DFT results

Q: What does r2SCAN give for orthorhombic Cu2Pt5Rh (Pbam, #55)?
A: The number of 4d electrons per rhodium atom in filled states is 8.3, the occupied Rh 4d band center relative to the Fermi level is -2.48 eV, the number of 5d electrons per platinum atom in filled states is 9.0, the occupied Pt 5d band center relative to the Fermi level is -3.49 eV, the number of 3d electrons per copper atom in filled states is 9.7 and the occupied Cu 3d band center relative to the Fermi level is -2.40 eV.

Task: estimate the r2SCAN result for orthorhombic GaNi2Er2 (Immm, #71).
Answer: number of 4p electrons per gallium atom in filled states 2.6 and occupied Ga 4p band center relative to the Fermi level -2.71 eV

Q: What does r2SCAN give for rhombohedral Ir3CoK4S8 (R-3m, #166)?
A: The number of 3p electrons per sulfur atom in filled states is 4.7 and the occupied S 3p band center relative to the valence band maximum is -3.64 eV.

Task: estimate the r2SCAN result for Ti8AlBi2 (C2/m).
Answer: number of 6p electrons per bismuth atom in filled states 3.8 and occupied Bi 6p band center relative to the Fermi level -3.55 eV

Task: estimate the r2SCAN result for rhombohedral YRb2Te3O12 (R-3m, #166).
Answer: number of 4p electrons per rubidium atom in filled states 6.0, occupied Rb 4p band center relative to the Fermi level -8.69 eV, number of 4d electrons per yttrium atom in filled states 1.2, occupied Y 4d band center relative to the Fermi level -2.61 eV, number of 5s electrons per tellurium atom in filled states 0.6 and occupied Te 5s band center relative to the Fermi level -9.54 eV

Task: estimate the r²SCAN+rVV10 result for orthorhombic SnAg4Se4 (Cmcm, #63).
Answer: number of 4d electrons per silver atom in filled states 9.8, occupied Ag 4d band center relative to the Fermi level -3.79 eV, number of 5s electrons per tin atom in filled states 1.3, occupied Sn 5s band center relative to the Fermi level -8.46 eV, number of 5p electrons per tin atom in filled states 2.0 and number of 4p electrons per selenium atom in filled states 4.7

Task: estimate the r²SCAN+rVV10 result for orthorhombic SrSb2 (Pnma, #62).
Answer: number of 5s electrons per antimony atom in filled states 1.8, occupied Sb 5s band center relative to the Fermi level -9.49 eV, number of 5p electrons per antimony atom in filled states 3.8 and occupied Sb 5p band center relative to the Fermi level -2.82 eV

Task: estimate the r2SCAN result for tetragonal HfMg4 (I4/mmm, #139).
Answer: number of 5d electrons per hafnium atom in filled states 3.6 and occupied Hf 5d band center relative to the Fermi level -1.20 eV

Q: What does r2SCAN give for hexagonal ZnMn6Ge6 (P6/mmm, #191)?
A: The number of 3d electrons per manganese atom in filled states is 5.9, the occupied Mn 3d band center relative to the Fermi level is -2.41 eV, the number of 3d electrons per zinc atom in filled states is 10, the occupied Zn 3d band center relative to the Fermi level is -7.79 eV, the number of 4s electrons per germanium atom in filled states is 1.5 and the occupied Ge 4s band center relative to the Fermi level is -9.07 eV.

Task: estimate the r²SCAN+U+rVV10 result for Cu2NpBr6 (P21/c).
Answer: number of 3d electrons per copper atom in filled states 9.8, occupied Cu 3d band center relative to the valence band maximum -1.72 eV, number of 6d electrons per neptunium atom in filled states 2.2, number of 5f electrons per neptunium atom in filled states 3.9, occupied Np 5f band center relative to the valence band maximum -0.78 eV and number of 4p electrons per bromine atom in filled states 5.3

Task: estimate the r2SCAN result for orthorhombic Cu3PtPd2 (Cmmm, #65).
Answer: number of 4d electrons per palladium atom in filled states 9.5, occupied Pd 4d band center relative to the Fermi level -2.56 eV, number of 5d electrons per platinum atom in filled states 9.2, occupied Pt 5d band center relative to the Fermi level -2.92 eV, number of 3d electrons per copper atom in filled states 9.7 and occupied Cu 3d band center relative to the Fermi level -2.16 eV

Task: estimate the r²SCAN+U result for monoclinic CuMgSe2O8 (P2_1/c, #14).
Answer: number of 3d electrons per copper atom in filled states 9.2, occupied Cu 3d band center relative to the valence band maximum -3.01 eV, number of 4p electrons per selenium atom in filled states 1.4, occupied Se 4p band center relative to the valence band maximum -5.56 eV, number of 2p electrons per oxygen atom in filled states 5.0 and occupied O 2p band center relative to the valence band maximum -2.47 eV

Q: What does r²SCAN+rVV10 give for monoclinic C12H10Cu2N4O8 (P2_1/c, #14)?
A: The number of 3d electrons per copper atom in filled states is 9.3, the occupied Cu 3d band center relative to the valence band maximum is -1.92 eV, the number of 2p electrons per carbon atom in filled states is 2.2, the occupied C 2p band center relative to the valence band maximum is -6.03 eV, the number of 2p electrons per oxygen atom in filled states is 4.7 and the occupied O 2p band center relative to the valence band maximum is -3.51 eV.

Task: estimate the r2SCAN result for monoclinic Zn5Ba3 (C2/m, #12).
Answer: number of 5p electrons per barium atom in filled states 6.0, occupied Ba 5p band center relative to the Fermi level -14.24 eV, number of 3d electrons per zinc atom in filled states 10 and occupied Zn 3d band center relative to the Fermi level -7.29 eV

Q: What does r2SCAN give for tetragonal RuNiCa2Si2 (P-4m2, #115)?
A: The number of 3d electrons per nickel atom in filled states is 8.9, the occupied Ni 3d band center relative to the Fermi level is -2.49 eV, the number of 4d electrons per ruthenium atom in filled states is 7.7, the occupied Ru 4d band center relative to the Fermi level is -2.93 eV, the number of 3p electrons per silicon atom in filled states is 3.4 and the occupied Si 3p band center relative to the Fermi level is -3.19 eV.

Task: estimate the r2SCAN result for orthorhombic AuPtRhY (Pmmm, #47).
Answer: number of 4d electrons per yttrium atom in filled states 2.2, occupied Y 4d band center relative to the Fermi level -3.03 eV, number of 4d electrons per rhodium atom in filled states 8.5, occupied Rh 4d band center relative to the Fermi level -1.64 eV, number of 5d electrons per platinum atom in filled states 9.0 and occupied Pt 5d band center relative to the Fermi level -2.85 eV

Task: estimate the r2SCAN result for monoclinic Ge2ON2 (Cc, #9).
Answer: number of 2p electrons per nitrogen atom in filled states 4.4 and occupied N 2p band center relative to the valence band maximum -2.86 eV

Q: What does r2SCAN give for orthorhombic Co6Mn5Sb (Immm, #71)?
A: The number of 3d electrons per manganese atom in filled states is 5.7, the occupied Mn 3d band center relative to the Fermi level is -2.12 eV, the number of 3d electrons per cobalt atom in filled states is 7.9, the occupied Co 3d band center relative to the Fermi level is -1.79 eV, the number of 5s electrons per antimony atom in filled states is 1.5 and the occupied Sb 5s band center relative to the Fermi level is -10.98 eV.

Q: What does r2SCAN give for monoclinic ordered Hf0.25Zr0.75Si (Pm, #6)?
A: The number of 5d electrons per hafnium atom in filled states is 3.3, the occupied Hf 5d band center relative to the Fermi level is -2.59 eV, the number of 4d electrons per zirconium atom in filled states is 3.3, the occupied Zr 4d band center relative to the Fermi level is -2.42 eV, the number of 3p electrons per silicon atom in filled states is 2.9 and the occupied Si 3p band center relative to the Fermi level is -3.84 eV.

Q: What does r²SCAN+rVV10 give for alpha-As2Te3?
A: The number of 4s electrons per arsenic atom in filled states is 1.9, the occupied As 4s band center relative to the valence band maximum is -10.64 eV, the number of 4p electrons per arsenic atom in filled states is 3.0, the occupied As 4p band center relative to the valence band maximum is -3.94 eV, the number of 5s electrons per tellurium atom in filled states is 1.9 and the occupied Te 5s band center relative to the valence band maximum is -11.00 eV.

Task: estimate the r2SCAN result for orthorhombic Zn2TaTi3 (Pmmm, #47).
Answer: number of 3d electrons per titanium atom in filled states 3.1, occupied Ti 3d band center relative to the Fermi level -1.32 eV, number of 5d electrons per tantalum atom in filled states 4.2, occupied Ta 5d band center relative to the Fermi level -1.59 eV, number of 3d electrons per zinc atom in filled states 9.9 and occupied Zn 3d band center relative to the Fermi level -7.19 eV

Task: estimate the r²SCAN+rVV10 result for monoclinic SiAs2 (C2/m, #12).
Answer: number of 3p electrons per silicon atom in filled states 2.4, number of 4s electrons per arsenic atom in filled states 1.7, occupied As 4s band center relative to the valence band maximum -10.41 eV, number of 4p electrons per arsenic atom in filled states 3.4 and occupied As 4p band center relative to the valence band maximum -3.26 eV

Task: estimate the r2SCAN result for monoclinic Ga5Y4Ge2 (P2/m, #10).
Answer: number of 4s electrons per germanium atom in filled states 1.2, occupied Ge 4s band center relative to the Fermi level -9.24 eV, number of 4p electrons per germanium atom in filled states 2.9 and occupied Ge 4p band center relative to the Fermi level -3.39 eV

Q: What does r²SCAN+rVV10 give for Ba2Sr3As4 (P21/c)?
A: The number of 5p electrons per barium atom in filled states is 6.0, the occupied Ba 5p band center relative to the valence band maximum is -13.16 eV, the number of 4s electrons per arsenic atom in filled states is 1.8, the occupied As 4s band center relative to the valence band maximum is -9.34 eV, the number of 4p electrons per arsenic atom in filled states is 4.7 and the occupied As 4p band center relative to the valence band maximum is -1.33 eV.

Task: estimate the r2SCAN result for Am2O3 (P-3m1).
Answer: number of 6d electrons per americium atom in filled states 1.2, occupied Am 6d band center relative to the valence band maximum -4.70 eV, number of 5f electrons per americium atom in filled states 6.2, occupied Am 5f band center relative to the valence band maximum -1.11 eV, number of 2p electrons per oxygen atom in filled states 4.7 and occupied O 2p band center relative to the valence band maximum -4.20 eV

Task: estimate the r²SCAN+rVV10 result for monoclinic C19H16BrP (P2_1, #4).
Answer: number of 2p electrons per carbon atom in filled states 3.1, number of 1s electrons per hydrogen atom in filled states 0.7, occupied H 1s band center relative to the valence band maximum -5.99 eV, number of 3p electrons per phosphorus atom in filled states 3.1, occupied P 3p band center relative to the valence band maximum -3.36 eV and number of 4p electrons per bromine atom in filled states 5.0

Q: What does r²SCAN+rVV10 give for Ba5IrSb2 (Pnma)?
A: The number of 5p electrons per antimony atom in filled states is 4.9 and the occupied Sb 5p band center relative to the Fermi level is -1.76 eV.

Task: estimate the r2SCAN result for Sc3NiAl5 (P-62m).
Answer: number of 3d electrons per scandium atom in filled states 1.9, occupied Sc 3d band center relative to the Fermi level -1.71 eV, number of 3d electrons per nickel atom in filled states 8.9, occupied Ni 3d band center relative to the Fermi level -2.18 eV, number of 3p electrons per aluminum atom in filled states 2.5 and occupied Al 3p band center relative to the Fermi level -2.93 eV

Task: estimate the r²SCAN+rVV10 result for C11H9CuIN3O (P-1).
Answer: number of 2p electrons per nitrogen atom in filled states 3.2, occupied N 2p band center relative to the valence band maximum -5.66 eV, number of 1s electrons per hydrogen atom in filled states 0.6, occupied H 1s band center relative to the valence band maximum -7.24 eV, number of 5p electrons per iodine atom in filled states 5.5 and occupied I 5p band center relative to the valence band maximum -2.61 eV

Q: What does r²SCAN+rVV10 give for monoclinic C10H12N2O3 (P2_1, #4)?
A: The number of 2p electrons per carbon atom in filled states is 2.7, the occupied C 2p band center relative to the valence band maximum is -4.49 eV, the number of 1s electrons per hydrogen atom in filled states is 0.6, the occupied H 1s band center relative to the valence band maximum is -5.64 eV, the number of 2p electrons per oxygen atom in filled states is 4.8 and the occupied O 2p band center relative to the valence band maximum is -3.27 eV.

Task: estimate the r2SCAN result for orthorhombic GaCa2 (Pnma, #62).
Answer: number of 4s electrons per gallium atom in filled states 1.7, occupied Ga 4s band center relative to the Fermi level -5.69 eV, number of 4p electrons per gallium atom in filled states 3.5 and occupied Ga 4p band center relative to the Fermi level -0.96 eV

Task: estimate the r2SCAN result for orthorhombic Al9Ru2Y3 (Immm, #71).
Answer: number of 4d electrons per yttrium atom in filled states 2.2, occupied Y 4d band center relative to the Fermi level -2.18 eV, number of 4d electrons per ruthenium atom in filled states 7.6, occupied Ru 4d band center relative to the Fermi level -2.25 eV, number of 3p electrons per aluminum atom in filled states 2.2 and occupied Al 3p band center relative to the Fermi level -3.07 eV